## the gas-phase ligand exchange RhF6 + Ga(CH3)3 → Rh(CH3)F5 + Ga(CH3)2F
ωB97X-D3(BJ) results
reacting Rh-F bond length in reactant 1: 1.81 angstrom
MBO(Rh–F) for the reacting bond in the first reactant: 0.90
q(Rh) (Hirshfeld, reactant 1): 1.05 e
r(Ga-C) for the reacting bond of reactant 2: 1.97 angstrom
BO_Mayer(Ga–C) of the reacting bond in reactant 2: 1.03
Hirshfeld charge at the Ga center of the second reactant: 0.52 e